[PET-MAD-S 1.6 (machine-learned potential)] WMoGeSi3 in Cm, +2% biaxial strain in the (001) plane: strain energy per atom = 14.34 meV per atom, average in-plane normal stress (+ tensile, − compressive) = 8.091 GPa
[PET-OMAD-S (machine-learned potential)] MgLa2Ni2 in P4/mbm, +1% equibiaxial strain in (001): strain energy per atom = 0.686 meV per atom, average in-plane normal stress (+ tensile, − compressive) = 0.453 GPa
[GFN1-xTB (tight binding)] MoSSe in P-6m2, -2% biaxial strain in the (0001) plane (remark: doubtful: it relaxed to a cell whose proportions differ from the given one's by over 8%): strain energy per atom = 8.298 meV per atom, average in-plane normal stress (+ tensile, − compressive) = -3.627 GPa
[PET-MAD-S 1.6 (machine-learned potential)] Na2MoO4 (disodium molybdate) in Fd-3m, +0.75% equibiaxial strain in (111): strain energy per atom = 0.434 meV per atom, average in-plane normal stress (+ tensile, − compressive) = 0.706 GPa
[PBEsol] YScSi2O7 in C2, +1% biaxial strain in the (010) plane: strain energy per atom = 1.923 meV per atom, average in-plane normal stress (+ tensile, − compressive) = 2.583 GPa
[PBE] In3Cu5O4 in C2, +0.75% equibiaxial strain in (100): strain energy per atom = 0.052 meV per atom, average in-plane normal stress (+ tensile, − compressive) = 0.226 GPa
[PBEsol] CdHgZn2S4 in Cm, -3% biaxial strain in the (100) plane, other dimensions held (remark: doubtful): strain energy per atom = 20.38 meV per atom
[PBE] ordered InAs0.5P0.5 in P-4m2, -1% uniaxial deformation along [001]: strain energy per atom = 0.378 meV per atom, tension-positive uniaxial stress = -0.433 GPa
[LDA] 4H-carborundum, +3% equibiaxial strain in (0001): strain energy per atom = 33.15 meV per atom, average in-plane normal stress (+ tensile, − compressive) = 16.57 GPa
[BKS (force field)] SiO2 (silicon dioxide) in C2, -0.75% equibiaxial strain in (001): strain energy per atom = 0.781 meV per atom, average in-plane normal stress (+ tensile, − compressive) = -0.953 GPa
[GFN1-xTB (tight binding)] ordered Al0.25Ga0.75N in P3m1, -0.75% uniaxial deformation along [11-20]: strain energy per atom = 0.325 meV per atom, tension-positive uniaxial stress = -1.088 GPa
[PBEsol] LiAgClBr in P4/mmm, -1.2% equibiaxial strain in (100): strain energy per atom = 1.190 meV per atom, average in-plane normal stress (+ tensile, − compressive) = -0.721 GPa